Computed values

the gas-phase protolysis WH2Cp2 + PH3 → WH2(PH2)Cp + CpH by transition-state theory with Eckart tunneling on PBE0-D3(BJ)//ωB97X-D3(BJ) (remark: the same calculation in ωB97M-V missed its lab check on rates) => log10 of the rate constant in cm³ molecule⁻¹ s⁻¹ (100 °C, high-pressure limit) -40.1, log10 of the rate constant in cm³ molecule⁻¹ s⁻¹ (200 °C, high-pressure limit) -33.3, log10 of the rate constant in cm³ molecule⁻¹ s⁻¹ (300 °C, high-pressure limit) -29.5, log10 of the rate constant in cm³ molecule⁻¹ s⁻¹ (400 °C, high-pressure limit) -27.0
O-doped AlN (P63mc, 1.39% of N sites substituted, 6.7×10²⁰ cm⁻³), without spin-orbit coupling, periodic arrangement of neutral dopant atoms, undoped bulk r2SCAN cell dimensions by TASK on r2SCAN geometries (remark: not checked against measurements) => shift on doping of the lowest level into which the conduction band edge splits -0.196 eV, spectral weight of the lowest level into which the conduction band edge splits 88 %, shift on doping of the second-lowest level into which the conduction band edge splits 0.474 eV, spectral weight of the second-lowest level into which the conduction band edge splits 9 %
gas-phase dissociation Hf(NMe2)3(SMe) → Hf(NMe2)3 + SMe by B2GP-PLYP-D3(BJ)//ωB97X-D3(BJ) (remark: not checked against measurements) => bond dissociation energy at 0 K 4.18 eV
the reaction Rh(EtCp)(chd)* → Rh(EtCp)* + chd* on Rh(111) precovered with 10.2 H per nm², 1.57 nm² cell, chd: 1,3-cyclohexadiene by harmonic transition-state theory on RPBE//rev-vdW-DF2 (remark: DFT didn't follow the whole path; may be too fast, as any rise to the separated fragments isn't counted; the reactant is unbound in this method, so this means little) => log10 of the forward rate constant in s⁻¹ (200 °C) -27.3, log10 of the forward rate constant in s⁻¹ (300 °C) -20.8, log10 of the forward rate constant in s⁻¹ (400 °C) -16.1
indium gallium oxide (amorphous, 2 In per 1 Ga), O atom (of a hydroxyl; neighbours In at 2.20 Å (which has 6 O), In at 2.20 Å (7 O), In at 2.48 Å (6 O); H at 0.989 Å; 0.99 Å from the defect) at interstitial H (charge +1; as a hydroxyl; nearest metals In at 2.5 Å, In at 2.6 Å, Ga at 2.6 Å, In at 3.0 Å and In at 3.3 Å) by r2SCAN with half a core hole (remark: such values missed their lab check; a learned potential made the glass) => shift of the onset of the O K-edge absorption (relative to the same atom without the defect) 1.99 eV, shift of the centroid of the O K-edge absorption (relative to the same atom without the defect) 1.28 eV
gas-phase ligand exchange between Ti(CH3)2F2 and Al(CH3)3 to form Ti(CH3)3F and Al(CH3)2F by PBE0-D3(BJ)//ωB97X-D3(BJ) (remark: not checked against measurements) => reaction enthalpy at 298 K 23.9 kJ/mol
InAs (110) surface, otherwise clean, reaction SiH3* → SiH2* + H* (decomposition of an adsorbed fragment; the group's H moves to a surface In atom that is two bonds from its site, and its Si atom bonds to a surface As atom that is bonded to its site) at two bonded surface atoms (In-SiH3 and As-H), 1.57 nm² surface cell by r2SCAN+rVV10 (remark: this method missed its lab check on barriers) => activation barrier 1.54 eV, reverse barrier 0.66 eV
an extra Ni atom in borosilicate glass with four B to 15 Si, charge 0, mean over cells' lowest sites by r2SCAN meta-GGA (remark: the glass is a bond-switching model) => Bader charge of Ni 0.27 e, net spin moment 0.0 μB
indium gallium zinc oxide (P2/m), W–Mg complex (W_In–Mg_Zn), Ga and Zn ordered in rows, charge +2, spin 1/2, on the In site with 6 O at a mean 2.19 Å, about C1 symmetry, nucleus: Ga with 5 O at 1.85 to 2.11 Å, 3.63 Å from the atom with the most spin by HSE06 hybrid DFT (remark: sensitive to the k-mesh) => quadrupole coupling eQVzz/h of ⁶⁹Ga 22.1 MHz, field-gradient asymmetry η 0.08, net spin on the atom (in its Voronoi cell) 0.003 electrons, net s spin on the atom (in its PAW sphere) 0.001 electrons, net p spin on the atom (in its PAW sphere) 0.002 electrons
aqueous cleavage of the Si-N bond of Si(OPO(OH)2)(OH)2-NHSiH3 (a cluster model of nitride in phosphoric acid) by OH⁻ with N(CH3)4⁺, 3 extra explicit H2O, [preassociated etchant] = 1 M, associative mechanism by ωB97M-V/SMD//B3LYP-D4 (remark: this method missed its lab check; the change with temperature is unreliable; ωB97M-V's Si-N barriers are far below those from measured etch rates) => Gibbs energy barrier at 80 °C (largest rise from the reactants or any minimum reached first) 61.6 kJ/mol, log10 of the Eyring rate per bond in s⁻¹ (80 °C, 1 mol/L of preassociated etchant) 3.8
clean β2(2×4)-reconstructed InAs(001), neutral Sb atom on As's site, 2.96 nm² surface cell by r2SCAN+rVV10 => mean length of the Sb atom's bonds to the host (in the top atomic layer) 2.78 Å, mean length of the Sb atom's bonds to the host (in the third atomic layer (a fourfold site)) 2.85 Å, mean length of the Sb atom's bonds to the host (in the third atomic layer (a threefold site next to one anion)) 2.79 Å, mean length of the Sb atom's bonds to the host (in the fifth atomic layer) 2.81 Å, mean length of the Sb atom's bonds to the host (in the seventh atomic layer) 2.79 Å
SiH4/PtSi(011) (b < a < c setting, Si-terminated) with 5.1 F/nm² preadsorbed, surface cell area 1.58 nm² by rev-vdW-DF2 (remark: it may split as it lands) => net Bader charge on the adsorbate 0.12 e, work function change on adsorption -0.34 eV, highest harmonic wavenumber of the adsorbate 2217 cm-1
gallium monophosphide, Pd at the Ga position, ground-state configuration in each charge state by r2SCAN meta-GGA (remark: the spin is unsure; not checked against measurements) => relaxation volume (charge -1, Fermi level at the valence band top) -1.2 Å³, relaxation volume (charge -1, Fermi level at the conduction band bottom) 1.8 Å³, slope of the formation energy with tensile biaxial strain in the (001) plane (charge -1, Fermi level at the valence band top, minimum over orientations) -32 meV/%, slope of the formation energy with tensile biaxial strain in the (001) plane (charge -1, Fermi level at the valence band top, maximum over orientations) 27 meV/%, slope of the formation energy with tensile strain under uniaxial stress along [110] (charge -1, Fermi level at the valence band top, minimum over orientations) -56 meV/%, slope of the formation energy with tensile strain under uniaxial stress along [110] (charge -1, Fermi level at the valence band top, maximum over orientations) 25 meV/%
zinc-blende GaAs (F-43m), As on Ga's site next to a vacancy of Ga, charge 0, spin 1/2, about C1 symmetry, nucleus: As with 3 Ga at 2.43 to 2.46 Å, with the most spin by PBEsol on HSE06 geometries (remark: probably depends on the cell's size) => net spin on the atom (in its Voronoi cell) 0.298 electrons
a-In–Ga–Zn–O with cation ratio In:Ga:Zn = 2:3:1, H atom (neighbours Ga at 1.64 Å (which has 3 O), In at 2.11 Å (5 O); nearest O at 2.74 and 2.84 Å) at an O vacancy holding two H (charge +2; as one H on metal and a hydroxyl; the missing O was bonded to 1 In and 2 Ga; nearest metals Ga at 1.9 Å, In at 2.1 Å, Ga at 2.5 Å, In at 3.1 Å and Ga at 3.5 Å) by r2SCAN meta-GGA (remark: such values missed their lab check, which had only other elements; a learned potential made the glass) => quadrupole coupling C_Q of ²H 0.070 MHz, field-gradient asymmetry η 0.11
hexagonal lanthanum sesquioxide, Si–F complex (Si_La–F_O), charge +1, spin 1/2, on the O site with 6 La at a mean 2.73 Å, about C1 symmetry, nucleus: La with 7 O at 2.40 to 2.86 Å, 3.8 Å from the atom with the most spin by DD-PBE0 on HSE06 geometries (remark: this charge is never the stable one; the cell is far too small for this state) => net spin on the atom (in its Voronoi cell) 0.125 electrons
gallium zinc oxide (amorphous, 1 Ga per 5 Zn), O atom (neighbours Ga at 1.87 Å (which has 5 O), Zn at 1.91 Å (4 O), Zn at 1.96 Å (4 O)), quenched sample no. 1, free of defects, convolved with a 1 eV broadening function, energies calibrated on the observed peak of ZnO by r2SCAN with a full core hole (remark: not checked against measurements; a learned potential made the glass) => peak cross-section of the O K-edge absorption (the only peak) 1.24 Mb
antiparallel bilayer of GaSe-type AlSe on PtSe2 in AbC CbbC stacking, stacking sequence read from the bottom up, capital letters denote anions, lattice-matched by strain by DFT-LDA (remark: not checked against measurements) => energy relative to AbC AccA stacking 72.52 meV per unit cell, interlayer spacing between the facing atomic planes 3.762 Å, electrostatic potential step (vacuum above minus below) 109.6 mV
a single Pd adatom at a close-packed step of V(110) by RPBE (remark: the same calculation in r2SCAN+rVV10 missed its lab check on metal adatoms; the program warned about an electronic state) => adsorption energy at the step's foot, from the free atom (negative if bound) -4.458 eV
Al7BN8 (Cm), Pb at the B position, chemically ordered alloy by HSE06 hybrid DFT (remark: a charge may not be stable; this method missed its lab check on levels) => emission width at 300 K (hole capture at charge 0) 0.65 eV
neutral hydrolysis in water of the Si–C linkage in SiF3–CH2NH2 (cluster model of a low-k film as made or after plasma exposure), +3 explicit H2O, pure H2O, associative by ωB97M-V/SMD//B3LYP-D4 (remark: this method missed its lab check) => gas-phase electronic part of the Gibbs energy barrier at 25 °C 161.5 kJ/mol, continuum solvation part of the Gibbs energy barrier at 25 °C -20.7 kJ/mol, zero-point part of the Gibbs energy barrier at 25 °C -9.8 kJ/mol, thermal enthalpy part of the Gibbs energy barrier at 25 °C -2.7 kJ/mol, entropic (-TΔS) part of the Gibbs energy barrier at 25 °C 6.0 kJ/mol
beta-Si3N4 (P63/m), B on Si's site, neutral, 1 unpaired electron, 1e20 defects/cm³, 300 K, relaxation-time approximation by HSE06 (partly with r2SCAN force constants) + T-matrix and Boltzmann transport (remark: the same calculation in r2SCAN missed its lab check; leaves out scattering by the defect's spin or reorientation; this method makes the pure crystal's conductivity far too high) => phonon frequency (below which 50% of the heat is carried) 4.1 THz, phonon mean free path (below which 50% of the heat is carried) 350 nm
Al0.25Ga0.75N capped with SiO2 on its polar surfaces, Ga atom (bonded to 1 O at 1.90 Å and 3 N at 1.91 to 1.94 Å; bonded to the added O; 1.4 Å into the Al0.25Ga0.75N from the interface at the N face (000-1) of Al0.25Ga0.75N) at an N dangling bond (backed by two Ga and one Al) with O in place of the N (charge 0; 1.1 Å into the Al0.25Ga0.75N from the interface at the N face (000-1) of Al0.25Ga0.75N) in a stack by HSE06 ΔSCF (remark: atoms' shifts narrowly missed their lab check; one small model of the interface) => core-level Ga 2p binding-energy shift (relative to the mean line inside the Al0.25Ga0.75N without the defect) 0.60 eV
reaction Cu(hfac)(vtms)* → Cu(hfac)* + vtms* on Al/Cu-terminated θ-CuAl2(101), hfac: hexafluoroacetylacetonate, vtms: vinyltrimethylsilane, SiC5H12 by harmonic transition-state theory on rev-vdW-DF2 (remark: this method missed its lab check on barriers) => log10 of the forward rate constant in s⁻¹ (200 °C) 10.6, log10 of the forward rate constant in s⁻¹ (300 °C) 11.0, log10 of the forward rate constant in s⁻¹ (400 °C) 11.4, log10 of the backward rate constant in s⁻¹ (300 °C, per site at unit coverages) 3.8, log10 of the reaction probability per collision from the gas (300 °C) 0.0
wurtzite AlN (P63mc), Re on Al's site, net spin 0 μB at charge +4 and 1 μB at charge +3 by DD-r2SCAN (remark: an unsure charge correction; such values missed their lab check) => vertical emission energy if radiative (electron capture at charge +4) 5.40 eV, vertical photoionization energy (hole release from charge +4) 1.25 eV
Zn-doped SrZrO3 perovskite (1 Zn replacing Sr per 8 f.u.), σ = 0, SG Pm, apc ≤ bpc ≤ cpc, single-domain, T = 0 K, constant strain by r2SCAN+rVV10 with PBEsol's Born charges and ε∞ (remark: this method missed its lab check; the cell is polar, so this may be a frozen ferroelectric's response) => mean static permittivity 30.4, static permittivity along a 30.8, static permittivity along b 30.5, static permittivity along c 29.9
aqueous conversion of [Hg(C2H7NO)(OH)]⁺ (distorted T-shaped, singlet, ligand bound by 1 alcohol OH and 1 amine N, protonated at coordinated alcohol O) to [Hg(C2H7NO)(OH)(H2O)]⁺ (T-shaped, singlet, ligand bound by 1 amine N, protonated at alcohol O), balanced by liquid water; ligand, in any protonation state: ethanolamine by ωB97M-V/SMD//B3LYP-D4 with no outer waters (remark: not checked against measurements) => standard Gibbs energy change at 25 °C 12.7 kJ/mol
m-phase HfO2(001) on an amorphous SiO2 layer, O atom (bonded to 1 Si at 1.67 Å and 2 Hf at 2.12 to 2.31 Å; 5.3 Å from the defect's centre; 0.5 Å into the monoclinic HfO2 from the interface) at an O vacancy (charge 0; 1.9 Å into the amorphous SiO2 from the interface) in a stack by r2SCAN ΔSCF on HSE06 geometries (remark: atoms' shifts narrowly missed their lab check; one small model of the interface) => core-level O 1s binding-energy shift (relative to the same atom without the defect) -0.05 eV
reaction Al(Me-amd)Cl* → AlCl* + Me-amd* on Al-terminated Ni2Al3(10-11), Me-amd: N,N'-dimethylacetamidinate by RPBE//rev-vdW-DF2 => activation barrier from the adsorbed reactant 0.54 eV
beta-Ga2O3 (C2/m), Mo on Ga's site, charge +1, spin 1, on the Ga site with 6 O at a mean 2.00 Å, about C1 symmetry, nucleus: Ga with 6 O at 1.92 to 2.08 Å, 3.09 Å from the atom with the most spin by PBEsol on HSE06 geometries (remark: the isotropic part lacks core polarization) => isotropic ⁶⁹Ga hyperfine coupling a 120 MHz, axial ⁶⁹Ga hyperfine coupling b (A∥ = a + 2b) 1.81 MHz
antipolar Pbca phase of ZrO2 with Sc substituted on 12.5% of the cation sites and 3.12% of the O sites vacant for charge compensation, 0% biaxial strain relative to the polar phase's (111) plane, lowest-energy orientation for this phase, one Zr28Sc4O62 SQS cell by DFT-LDA (remark: not checked against measurements; the polar phase is strongly distorted) => energy relative to the polar Pca21 film -1.3 meV per formula unit
gallium zinc oxide (amorphous, 1 Ga per 2 Zn), Zn atom (bonded to 4 O; 3.52 Å from the defect) at an O vacancy holding two H (charge +2; as one H on metal and a hydroxyl; the missing O was bonded to 1 Ga and 3 Zn; nearest metals Ga at 1.7 Å, Zn at 2.1 Å, Zn at 2.3 Å, Zn at 2.9 Å and Ga at 3.4 Å) by LAK on r2SCAN geometries (remark: such values missed their lab check; a learned potential made the glass) => quadrupole coupling C_Q of ⁶⁷Zn -27.0 MHz